tetragonal ZrCr4N5 (I4/m) was studied in DFT (PBEsol), where its ΔH_f equals -0.80 eV atom⁻¹.